Simulation summary

According to PBEsol ΔSCF on r2SCAN+rVV10 geometries, a Bi atom (bonded to 3 Cl) of gaseous bismuth trichloride (BiCl3) (isolated molecule) (remark: its lab check passed, but lacked some of these elements; its calibration, in a metal, may not carry over) has a Bi 4f7/2 binding energy (referenced to the vacuum level, calibrated to one measured line) of 166.58 eV.

At the r2SCAN ΔSCF on r2SCAN+rVV10 geometries level, a Bi atom (bonded to 3 O) of gaseous tris(tert-butoxo)bismuth (Bi(OtBu)3) (free molecule) (remark: its lab check passed, but lacked some of these elements; its calibration, in a metal, may not carry over) shows a Bi 4f7/2 binding energy (referenced to the vacuum level, calibrated to one measured line) of 164.57 eV.